Calculated properties

Formula; Case; Theory; Remark; Result
non-polar orthorhombic (Pbcn) HfO2 with La on 12.5% of the cation sites and compensating vacancies on 3.12% of the O sites, with the dopants clustered on neighbouring sites; unstrained Hf28La4O62 supercell; r2SCAN+rVV10; not checked against measurements; "short lattice constant of the pseudocubic cell 5.011 Å; intermediate pseudocubic lattice constant 5.224 Å; maximum pseudocubic lattice parameter 5.649 Å"
Pbcn SnO2 (110) slab model (α-PbO2 prototype, 2 cation layers, no substrate); indexing cell: 4.7 × 5.7 × 5.2 Å, adsorbates: none; r2SCAN+rVV10; "not checked against measurements; the k-mesh can miss a band edge"; electron affinity E_vac − EC (bulk EC, avg. of both faces) 5.99 eV
surface step HCl_ads → Cl_ads + H_ads on Mo3Si(110) (Si-terminated) with 8.9 C per nm² preadsorbed; lateral cell area: 1.35 nm²; RPBE//rev-vdW-DF2; "the surface itself rearranges; may include a further rebuilding of the surface; the clean surface's value is doubtful"; TS energy shift, covered minus clean surface, gas-referenced 0.35 eV
CuAu-I ordered GaInAs2; Os_Ga, ordered model with indium and gallium on alternate (001) planes (actual alloy mostly disordered), defect charge +1; DFT-r2SCAN; "such values missed their lab check; one k-point can split like atoms by about 0.3 eV"; mean initial-state As 3d binding energy shift of 4 atoms at 2.4 Å from the defect centre, relative to the pristine crystal 0.46 eV